With hybrid DFT (HSE06), we obtain for the (101) intermetallic Au5Ag4Zn surface (P4/mmm) (slab thickness = 11.4 Å) (remark: doubtful: it includes the strain energy of another functional's geometry) an E_surf of 0.97 J m-2.

With r²SCAN+rVV10, we obtain for an iron-for-titanium substitution (Fe_Ti) in ilmenite NiO3Ti (1 out of 8) (remark: not the ground state; doubtful: it includes the strain energy of another functional's geometry) a ΔE_sub of 6.27 eV.

Calculations on intermetallic TaGa2Al (I4/mmm) with HSE03 yield a computed band gap E_g of 0.00 eV.

With DD-r²SCANH, we obtain for a rhenium-for-silicon substitution (Re_Si) in Ni2O4Si spinel (1 out of 8) (remark: doubtful) a net spin magnetic moment per cell of 29 μB and a largest atomic spin magnetic moment of 2.019 μB.